Computed values

formula  symmetry  case  method  remark  result
AuGeZn  F4̄3m, cubic  (110) facet, 10.7 Å film  r2SCAN  -  surface energy 0.79 J/m²
Al₅NiPdSr  Imm2, orthorhombic  (010) facet, 10.8 Å film  HSE06  -  computed band gap 0.00 eV
scheelite-type yttrium orthovanadate  -  Au-on-vanadium substitution, 1 in 4  r²SCAN+rVV10  -  net spin moment of the cell 2 μB; largest spin moment on one atom 0.472 μB
magnesium metasilicate perovskite  -  Ge-on-Mg substitution, 1 in 8  r2SCAN  -  substitution energy 6.22 eV
Co₂IrTi₃  P4/mmm, tetragonal  Mn-on-Co substitution, 1 in 8  PBEsol  doubtful  net spin moment of the cell 6.153 μB
CoNi2  I41/amd  -  BEEF-vdW  -  net magnetic moment 1.00 μB per atom
IrS₄Sn  C2/m, monoclinic  -  HSE12  -  density of states within about 0.2 eV of the Fermi level 0.480 states/eV per atom
MgSbSe2I  C2/m  -  rSCAN  doubtful: it includes the strain energy of another functional's geometry  formation energy -0.86 eV per atom
AlAsIn₅N₅  P1, triclinic  -  AM05  -  density of states within about 0.4 eV of the Fermi level 0.071 states/eV per atom
CaPtAuAl2  P4/nmm  (100) surface, 6.4 Å film  HISS+SOC  doubtful  density of states within about 0.2 eV of the Fermi level 0.287 states/eV per atom
ordered Mg₀.₇₅Hg₀.₂₅Te  P4̄3m, cubic  Br-on-Te substitution, 1 in 16  SevenNet-l3i5+D3(BJ) (machine-learned potential)  -  substitution energy -0.80 eV
ordered Hg₀.₅Zn₀.₅S  -  film with its surfaces parallel to the (100) planes, about 10 Å thick (on the ordered crystal's own axes), with Te for the outermost S  LDA  -  ionization potential 5.55 eV
NiZn₃Zr₂  P6₃/mmc, hexagonal  -  PBEsol  -  lowest optical phonon at the zone centre (negative if imaginary) 83.36 cm⁻¹
Cu2Al3  P-3m1  Li substituting for Cu, 1 in 12  HSE06  -  density of states within about 0.4 eV of the Fermi level 0.206 states/eV per atom
Ge₃Pd₄SiSr₂  P4̄m2, tetragonal  neutral Ge-on-Pd antisite (site 2 of 3), 30-atom cell, from the pure elements  PBEsol  -  formation energy 0.61 eV
Cr₃K₂O₁₀  P2₁/c, monoclinic  neutral O vacancy (site 9 of 10), 60-atom cell  PBEsol  -  mean outward shift of the defect site's first shell of neighbours -0.236 Å; largest shift of a host atom 1.174 Å